Within HSE06 with spin-orbit coupling where it matters, at 300 K, tetragonal ordered In0.5Al0.5Te (I4/mcm, #140) is found to have a HSE06 electron DOS mass of 0.41 mₑ.
tetragonal Cu2 Mg1 S4 Sn1 (I-42m, #121) was studied in HSE06 with spin-orbit coupling where it matters, at 300 K, where its HSE06 electron DOS mass equals 0.22 mₑ.